compound  system  method  remark  result
α-cristobalite SiO2(101) with 4.9 single silanols per nm²  reaction O-SbI2* + H2O → O-SbI(OH)* + HI (co-reactant's ligand exchange; following O-H* + SbI3 → O-SbI2* + HI; the grafted Sb is bonded to one O of the surface), 1.63 nm² cell  transition-state theory on r²SCAN+rVV10  this method missed its lab check on barriers; a lower path may exist; the products lie above the transition state  log10 k (s⁻¹) for barrier crossing from the adsorbed state, 300 °C 3.6; log10 k (s⁻¹) for barrier crossing from the adsorbed state, 400 °C 4.8
pristine (1̄11) facet of m-HfO₂  C atom (bonded to 3 H and N; C-N 1.46 Å) of intact adsorbed Sn(NMe2)4, adsorbed at a surface density of 0.76 × 10¹⁴ per cm²  HSE06 ΔSCF on r²SCAN+rVV10 geometries  its lab check passed, but had no case like this  C 1s BE (vs. E_vac of the adsorbate-free surface, one-point calibration to experiment) 290.90 eV